crystal; symmetry; system; theory; remark; result
hexagonal Al5W; P6322; native Al interstitial; r2SCAN + transition-state theory with r2SCAN vibrations; this method missed its lab check on diffusion in compounds; log10 of the defect diffusion coefficient along the c axis in cm²/s at 300 °C -4.4
orthorhombic titanium disilicide; Fddd; paired Ti and Si vacancies, with a the shortest axis and c the longest; r2SCAN + transition-state theory with r2SCAN vibrations; "this method missed its lab check on diffusion in compounds; a lower path may exist"; log10 of the defect diffusion coefficient along the a axis in cm²/s at 300 °C -16.5
Zr adatom on Al-terminated D023 Al3Zr(110); -; ideal cut, lowest-energy termination; PBEsol + transition-state theory with r2SCAN vibrations; "the same calculation in r2SCAN missed its lab check on pure metals' adatoms; its lowest form is Zr on Al's site plus Al adatom"; "log10 D of the defect itself, not weighted by its concentration, in cm²/s at 300 °C along [-110] -11.9; log10 surface mass diffusivity δD [cm³/s], stoichiometric crystal, [-110] direction, 100 °C -45.8; log10 surface mass diffusivity δD [cm³/s], stoichiometric crystal, [-110] direction, 300 °C -33.2; log10 surface mass diffusivity δD [cm³/s], stoichiometric crystal, [-110] direction, 400 °C -29.7"
the Al adatom on Al-terminated L12 Al3Sc(210); -; ideal cut, lowest-energy termination; PBEsol + transition-state theory with r2SCAN vibrations; "the same calculation in r2SCAN missed its lab check on pure metals' adatoms; this ideal face wouldn't be stable in equilibrium"; log10 of the in-plane defect diffusivity perpendicular to [001] in cm²/s at 300 °C -14.5
trigonal Pd2Al3; P-3m1; Al_Pd-V_Pd pair; r2SCAN + transition-state theory with r2SCAN vibrations; "this method missed its lab check on diffusion in compounds; a lower path may exist"; log10 of the defect diffusion coefficient along the c axis in cm²/s at 300 °C -24.1
cubic Al2Sc; Fd-3m; paired Al and Sc vacancies; RPBE + transition-state theory with r2SCAN vibrations; the same calculation in r2SCAN missed its lab check on diffusion in compounds; log₁₀ of the defect's own diffusivity (cm²/s, not multiplied by defect concentration) at 300 °C -9.1
cubic Al3Lu; Pm-3m; Al_Lu-V_Lu pair; r2SCAN + transition-state theory with r2SCAN vibrations; "this method missed its lab check on diffusion in compounds; a lower path may exist"; log₁₀ of the defect's own diffusivity (cm²/s, not multiplied by defect concentration) at 300 °C -32.1
Al adatom on Al/Cu-terminated D513 Cu2Al3(10-10); -; ideal cut, lowest-energy termination; PBEsol + transition-state theory with r2SCAN vibrations; "the same calculation in r2SCAN missed its lab check on pure metals' adatoms; this ideal face wouldn't be stable in equilibrium"; log10 D of the defect itself, not weighted by its concentration, in cm²/s at 300 °C along [010] -11.0
tetragonal diplatinum silicide; I4/mmm; Pt_Si-V_Si pair; r2SCAN + transition-state theory with r2SCAN vibrations; "this method missed its lab check on diffusion in compounds; a lower path may exist"; log10 of the defect diffusion coefficient along the c axis in cm²/s at 300 °C -24.1
orthorhombic palladium monosilicide; Pnma; Pd vacancy; PBEsol + transition-state theory with r2SCAN vibrations; "the same calculation in r2SCAN missed its lab check on diffusion in compounds; a lower path may exist"; log10 of the defect diffusion coefficient along the c axis in cm²/s at 300 °C -21.3
silicon adatom on the C49 ZrSi2(001) face terminated by both silicon and zirconium; -; ideal cut; RPBE + transition-state theory with r2SCAN vibrations; "the same calculation in r2SCAN missed its lab check on pure metals' adatoms; a lower path may exist; this ideal face wouldn't be stable in equilibrium"; log10 of the in-plane defect diffusivity perpendicular to [100] in cm²/s at 300 °C -16.0
the Ni adatom on Si-terminated MnP-type NiSi(011); -; ideal cut, lowest-energy termination; RPBE + transition-state theory with r2SCAN vibrations; the same calculation in r2SCAN missed its lab check on pure metals' adatoms; "log10 D of the defect itself, not weighted by its concentration, in cm²/s at 300 °C along [100] -8.6; log10 surface mass diffusivity δD [cm³/s], stoichiometric crystal, [100] direction, 100 °C -33.8; log10 surface mass diffusivity δD [cm³/s], stoichiometric crystal, [100] direction, 300 °C -25.3; log10 surface mass diffusivity δD [cm³/s], stoichiometric crystal, [100] direction, 400 °C -23.0"
RhAl; Pm-3m; Rh-Al divacancy; r2SCAN + transition-state theory with r2SCAN vibrations; this method missed its lab check on diffusion in compounds; log₁₀ of the defect's own diffusivity (cm²/s, not multiplied by defect concentration) at 300 °C -20.1
cubic iridium; Fm-3m; monovacancy; r2SCAN + transition-state theory with r2SCAN vibrations; this method missed its lab check on diffusion in compounds, but not in pure metals; log₁₀ of the defect's own diffusivity (cm²/s, not multiplied by defect concentration) at 300 °C -23.7
adatom of aluminum on the C2/m CuAl(001) surface with a top layer of both aluminum and copper; -; ideal cut, lowest-energy termination, cell with β = 125°; RPBE + transition-state theory with r2SCAN vibrations; the same calculation in r2SCAN missed its lab check on pure metals' adatoms; "log10 D of the defect itself, not weighted by its concentration, in cm²/s at 300 °C along [0-10] -6.2; log10 surface mass diffusivity δD [cm³/s], stoichiometric crystal, [0-10] direction, 100 °C -19.7; log10 surface mass diffusivity δD [cm³/s], stoichiometric crystal, [0-10] direction, 300 °C -16.3; log10 surface mass diffusivity δD [cm³/s], stoichiometric crystal, [0-10] direction, 400 °C -15.4"
surface Si vacancy on Si/Ta-terminated Ta2Si(110) (CuAl2 structure); -; ideal cut, lowest-energy termination; PBEsol + transition-state theory with r2SCAN vibrations; "the same calculation in r2SCAN missed its lab check on pure metals' adatoms; its lowest form is Ta vacancy plus Ta on Si's site; this ideal face wouldn't be stable in equilibrium"; "log10 of the in-plane defect diffusivity perpendicular to [001] in cm²/s at 300 °C -18.8; common logarithm of the surface mass-transport product δD (cm³/s) across [001] in stoichiometric material at 100 °C -53.5; common logarithm of the surface mass-transport product δD (cm³/s) across [001] in stoichiometric material at 300 °C -37.8; common logarithm of the surface mass-transport product δD (cm³/s) across [001] in stoichiometric material at 400 °C -33.4"
orthorhombic iridium monosilicide; Pnma; Si vacancy; r2SCAN + transition-state theory with r2SCAN vibrations; "this method missed its lab check on diffusion in compounds; the perfect crystal would probably distort at 0 K; a lower path may exist; the crystal distorts easily, so it may depend on the cell; an unusually small prefactor, for which the harmonic approximation is untested"; log10 of the defect diffusion coefficient along the a axis in cm²/s at 300 °C -16.6
CoSi2; Fm-3m; Co-Si divacancy; RPBE + transition-state theory with r2SCAN vibrations; "the same calculation in r2SCAN missed its lab check on diffusion in compounds; the vibrations may not be converged with the k-points; the vibrations' electronic state is unsure"; log₁₀ of the defect's own diffusivity (cm²/s, not multiplied by defect concentration) at 300 °C -11.2
tetragonal dihafnium silicide; I4/mcm; Hf_Si-V_Si pair; PBEsol + transition-state theory with r2SCAN vibrations; "the same calculation in r2SCAN missed its lab check on diffusion in compounds; a lower path may exist"; log10 of the defect diffusivity in the basal plane in cm²/s at 300 °C -49.8
tetragonal Ru2Al3; I4/mmm; native Ru interstitial; r2SCAN + transition-state theory with r2SCAN vibrations; "this method missed its lab check on diffusion in compounds; a lower path may exist; uses lower magnetic states in which it wasn't relaxed"; log10 of the defect diffusion coefficient along the c axis in cm²/s at 300 °C -5.3
Mo adatom on Al/Mo-terminated A15 Mo3Al(100); -; ideal cut, lowest-energy termination; r2SCAN + transition-state theory with r2SCAN vibrations; "this method missed its lab check on pure metals' adatoms; a lower path may exist; may include the magnetism of the slab's underside; uses lower magnetic states in which it wasn't relaxed; this ideal face wouldn't be stable in equilibrium"; "common logarithm of the diffusion constant of an individual defect in cm² s⁻¹ at 300 °C along the faster of two perpendicular surface axes -21.6; log₁₀(δD_s in cm³/s) at 100 °C (faster of two orthogonal surface directions, stoichiometric crystal) -48.6; log₁₀(δD_s in cm³/s) at 300 °C (faster of two orthogonal surface directions, stoichiometric crystal) -35.2; log₁₀(δD_s in cm³/s) at 400 °C (faster of two orthogonal surface directions, stoichiometric crystal) -31.5"
single Ta adatom on the Si-terminated (10-10) surface of C40-TaSi2; -; top atoms shifted to the lowest form found in the cut's own cell; RPBE + transition-state theory with r2SCAN vibrations; "the same calculation in r2SCAN missed its lab check on pure metals' adatoms; its lowest form is Ta on Si's site plus Si adatom; a lower path may exist; this form of the face wouldn't be stable in equilibrium"; "log10 of the in-plane defect diffusivity perpendicular to [010] in cm²/s at 300 °C -19.5; common logarithm of the surface mass-transport product δD (cm³/s) across [010] in stoichiometric material at 100 °C -57.5; common logarithm of the surface mass-transport product δD (cm³/s) across [010] in stoichiometric material at 300 °C -40.7; common logarithm of the surface mass-transport product δD (cm³/s) across [010] in stoichiometric material at 400 °C -36.0"
adsorbed silicon atom on the Si-terminated surface of (10-11)-oriented C40 NbSi2; -; top atoms shifted to the lowest form found in the cut's own cell; PBEsol + transition-state theory with r2SCAN vibrations; "the same calculation in r2SCAN missed its lab check on pure metals' adatoms; this form of the face wouldn't be stable in equilibrium"; log10 D of the defect itself, not weighted by its concentration, in cm²/s at 300 °C along [010] -4.9
the Si vacancy on Si/Zr-terminated CrB-type ZrSi(111); -; ideal cut, lowest-energy termination; RPBE + transition-state theory with r2SCAN vibrations; the same calculation in r2SCAN missed its lab check on pure metals' adatoms; "log10 D of the defect itself, not weighted by its concentration, in cm²/s at 300 °C along [1-10] -26.4; log10 surface mass diffusivity δD [cm³/s], stoichiometric crystal, [1-10] direction, 100 °C -75.5; log10 surface mass diffusivity δD [cm³/s], stoichiometric crystal, [1-10] direction, 300 °C -52.2; log10 surface mass diffusivity δD [cm³/s], stoichiometric crystal, [1-10] direction, 400 °C -45.7"
tetragonal Al3Hf; I4/mmm; paired Al and Hf vacancies, D022 structure; PBEsol + transition-state theory with r2SCAN vibrations; "the same calculation in r2SCAN missed its lab check on diffusion in compounds; a lower path may exist"; log10 of the defect diffusion coefficient along the c axis in cm²/s at 300 °C -20.0
orthorhombic titanium monosilicide; Pnma; paired Ti and Si vacancies; PBEsol + transition-state theory with r2SCAN vibrations; the same calculation in r2SCAN missed its lab check on diffusion in compounds; log10 of the defect diffusion coefficient along the c axis in cm²/s at 300 °C -17.1
orthorhombic Ru2Si; Pnma; Si_Ru-V_Ru pair; RPBE + transition-state theory with r2SCAN vibrations; "the same calculation in r2SCAN missed its lab check on diffusion in compounds; a lower path may exist"; log₁₀ of the defect's own diffusivity parallel to b (cm²/s, not multiplied by defect concentration) at 300 °C -13.7
surface Ru vacancy on Ru/Si-terminated RuSi(110) (CsCl structure); -; ideal cut; PBEsol + transition-state theory with r2SCAN vibrations; the same calculation in r2SCAN missed its lab check on pure metals' adatoms; "log10 of the in-plane defect diffusivity perpendicular to [001] in cm²/s at 300 °C -30.7; common logarithm of the surface mass-transport product δD (cm³/s) across [001] in stoichiometric material at 100 °C -60.3; common logarithm of the surface mass-transport product δD (cm³/s) across [001] in stoichiometric material at 300 °C -42.4; common logarithm of the surface mass-transport product δD (cm³/s) across [001] in stoichiometric material at 400 °C -37.4"
orthorhombic Al3Ni; Pnma; Ni vacancy; r2SCAN + transition-state theory with r2SCAN vibrations; "this method missed its lab check on diffusion in compounds; a lower path may exist"; log10 of the defect diffusion coefficient along the c axis in cm²/s at 300 °C -24.0
silicon vacancy on the silicon-terminated (011) face of RhSi in the MnP structure; -; ideal cut, lowest-energy termination; PBEsol + transition-state theory with r2SCAN vibrations; the same calculation in r2SCAN missed its lab check on pure metals' adatoms; "log10 D of the defect itself, not weighted by its concentration, in cm²/s at 300 °C along [100] -23.1; log10 surface mass diffusivity δD [cm³/s], stoichiometric crystal, [100] direction, 100 °C -59.9; log10 surface mass diffusivity δD [cm³/s], stoichiometric crystal, [100] direction, 300 °C -41.7; log10 surface mass diffusivity δD [cm³/s], stoichiometric crystal, [100] direction, 400 °C -36.6"
trigonal Ni2Al3; P-3m1; Al vacancy; r2SCAN + transition-state theory with r2SCAN vibrations; this method missed its lab check on diffusion in compounds; log10 of the defect diffusivity in the basal plane in cm²/s at 300 °C -8.3
Al3Ta; I4/mmm; interstitial Ta, D022 structure; RPBE + transition-state theory with r2SCAN vibrations; "the same calculation in r2SCAN missed its lab check on diffusion in compounds; its lowest form is Ta on Al's site plus Al interstitial"; log10 of the defect diffusion coefficient along the c axis in cm²/s at 300 °C -19.9